RPBE ΔSCF on r2SCAN+rVV10 geometries run on adsorbate-free W (110) facet, surface W atom (bonded to 10 W, and to Si and C of the adsorbate; 0.1 Å above the adsorbate-free surface's top heavy atom) beside the adsorbed product of the step SiMe3* → SiMe2* + Me* (earlier: SiMe3(NMe2) dissociates at its bond to NMe2), surface coverage 0.88 nm⁻² (remark: its lab check passed, but had no case like this; the product may have lower forms) finished: core-level W 4f7/2 binding energy (from the Fermi level, calibrated to one measured line) = 31.26 eV, core-level W 4f7/2 binding-energy shift (relative to the substrate's own line) = -0.14 eV